Calculated properties

## LaYInAl [F-43m]
MS2 results
E_f: -0.49 eV atom⁻¹

## Sr2TiPbO6 [Fm-3m]
LDA results
remark: doubtful: it includes the strain energy of another functional's geometry
E_f: -2.77 eV atom⁻¹

## In3AlNAs3 [Cm]
LDA results
E_f: -0.22 eV atom⁻¹

## Y2NiN2 [I4/mmm]
r²SCAN results
E_f: -1.49 eV atom⁻¹